Crystal	Space group	Method	Remark	Result
BaZrP$_2$O$_8$	P-3	DFT-r2SCAN	-	elastic constant (C15) -2.2 GPa
C16H12CdN2O8	P2/c	r2SCAN+rVV10	-	elastic constant (C46) 4.8 GPa
Li$_2$TeS$_3$	P2$_1$/c	DFT-r2SCAN	-	elastic constant (C46) 2.5 GPa
Ga$_3$Ba$_6$O	P2$_1$	DFT-r2SCAN	-	elastic constant (C46) -1.6 GPa
Al$_4$ZrY	F-43m	DFT-r2SCAN	-	elastic constant (C11) 229 GPa; elastic constant (C12) 38.5 GPa; elastic constant (C44) 80.5 GPa
Ti$_6$CN	C2/m	DFT-r2SCAN	elastically unstable	elastic constant (C44) 34.7 GPa; elastic constant (C55) 117 GPa; elastic constant (C66) 62.1 GPa; elastic constant (C15) -13.7 GPa; elastic constant (C25) -24.2 GPa; elastic constant (C35) 1.1 GPa
In$_{15}$Sc$_4$Y	P4/mmm	DFT-r2SCAN	-	elastic constant (C11) 101 GPa; elastic constant (C12) 43.9 GPa; elastic constant (C13) 44.8 GPa; elastic constant (C33) 102 GPa; elastic constant (C44) 23.5 GPa; elastic constant (C66) 22.6 GPa
IrRhY$_2$Ge$_2$	Pmc2$_1$	DFT-r2SCAN	-	elastic constant (C44) 67.2 GPa; elastic constant (C55) 71.6 GPa; elastic constant (C66) 85.8 GPa
pentalithium aluminate	Pmmn	DFT-r2SCAN	-	elastic constant (C44) 74.6 GPa; elastic constant (C55) 49.4 GPa; elastic constant (C66) 45.9 GPa
Al$_4$RuMg	Pmma	DFT-r2SCAN	-	elastic constant (C44) 54.1 GPa; elastic constant (C55) 76.6 GPa; elastic constant (C66) 79.5 GPa
TaTi$_3$N	C2/m	DFT-r2SCAN	-	elastic constant (C44) 101 GPa; elastic constant (C55) 55.6 GPa; elastic constant (C66) 99.1 GPa; elastic constant (C15) -32.8 GPa; elastic constant (C25) -6.3 GPa; elastic constant (C35) 47.3 GPa
PtS$_4$F	P-1	r2SCAN+rVV10	-	elastic constant (C45) 0.3 GPa; elastic constant (C46) 0.7 GPa; elastic constant (C56) 0.0 GPa
C$_7$H$_8$ClCuN$_3$O$_2$	P-1	r2SCAN+rVV10	-	elastic constant (C45) 1.2 GPa; elastic constant (C46) 2.6 GPa; elastic constant (C56) 1.7 GPa
Al$_4$ZrC$_4$	P-3m1	DFT-r2SCAN	-	elastic constant (C11) 369 GPa; elastic constant (C12) 124 GPa; elastic constant (C13) 71.9 GPa; elastic constant (C33) 391 GPa; elastic constant (C44) 125 GPa; elastic constant (C14) 10.3 GPa
CuSrS$_2$	Cmcm	DFT-r2SCAN	-	elastic constant (C44) 33.9 GPa; elastic constant (C55) 20.3 GPa; elastic constant (C66) 7.4 GPa
CrNa$_2$Cl$_4$	P2$_1$/c	r2SCAN+U	-	elastic constant (C44) 15.8 GPa; elastic constant (C55) 10.8 GPa; elastic constant (C66) 15.7 GPa; elastic constant (C15) 4.2 GPa; elastic constant (C25) 0.3 GPa; elastic constant (C35) 3.6 GPa